Q: What does r²SCAN give for zinc incorporated on the silicon sublattice (Zn_Si) in orthorhombic Si₂N₂O (#36) (net spin 3 μB at charge +1 and 2 μB at charge 0, in a metastable form at charge 0) (remark: the spin is unsure)?
A: The mass-weighted atomic displacement between the relaxed +1 and 0 charge states is 1.05 amu^½ Å and the ΔR_max between charge states +1 and 0 is 0.10 angstrom.